Calculated properties

With DFT-PBEsol, we obtain for the (001) tetragonal Rh$_2$Zn surface in I4/mmm (16.4 Å film) a density of electronic states g(E) within roughly 0.2 eV on either side of the Fermi level of 1.559 states/eV per atom.
Calculations on the (100) surface of BaRhIrSn2 in I-4m2 (6.7 Å film) with DFT-HSE06 yield a calculated energy gap of 0.00 eV.
Calculations on a substitutional Ge impurity at the Si site in tetragonal GdMnSi in P4/nmm (1 in 8) with DFT-r2SCAN (remark: doubtful: the cell isn't fully relaxed) yield a density of electronic states g(E) within roughly 0.4 eV on either side of the Fermi level of 0.745 states/eV per atom, a spin polarisation of the electronic states near the Fermi level of -10.82 %, a total magnetization of the cell of 89.11 μB and a largest on-site spin moment of 7.399 μB.
Calculations on orthorhombic TiV$_2$Mn in Immm with vdW-DF yield a density of electronic states g(E) within roughly 0.4 eV on either side of the Fermi level of 1.127 states/eV per atom.